DFT results

PET-OMat-S (machine-learned potential) run on Co2CuNb (Fm-3m, no. 225), Ag substituting for Cu (Ag_Cu), 1 in 8 finished: substitution energy = 0.9 eV